Mo$_{5}$Nb$_{2}$Ta (100) surface (I4/mmm), 6.7 Å film by DFT (PBEsol) → DOS near E$_{F}$ (about ±0.2 eV) 1.096 states/eV per atom
ordered Ga$_{0.5}$Al$_{0.5}$P (R-3m) by HSE06 hybrid DFT → cell volume per atom 20.8 Å^3/atom
Hf$_{2}$ScSi$_{2}$ (100) surface (P4/mbm), 3.5 Å film by r2SCAN meta-GGA → electron work function 3.53 eV
VPt4S3Se7 (Cm), sheet, 1 layer by HSE06+D3(BJ) → magnetic moment per atom 0.07 μB per atom
Al$_{2}$InP$_{3}$ (010) surface (Cc), 11.9 Å film by WC → electron affinity 4.12 eV
Ag$_{2}$YSi$_{2}$ (I4/mmm), Y-site Sr (SrY), 1 in 5 by DFT-LDA (remark: doubtful: it includes the strain energy of another functional's geometry) → substitution energy E$_{sub}$ 0.64 eV
Bi$_{4}$Sb$_{2}$S$_{2}$Te$_{7}$ (P1), Bi-site Ge (GeBi) (site 3 of 4), 1 in 8 by MS0 (remark: doubtful: it includes the strain energy of another functional's geometry) → substitution energy E$_{sub}$ 0.65 eV
CuPd$_{14}$Mn (P4/mmm), neutral Pd-site vacancy (VPd) (site 3 of 5), 32-atom cell by r2SCAN+rVV10 → DOS near E$_{F}$ (about ±0.4 eV) 1.151 states/eV per atom, spin polarization near the Fermi level -17.41 %, total spin magnetic moment of the cell 16.55 μ_B, largest local spin magnetic moment μ$_{spin}$ 4.252 μ_B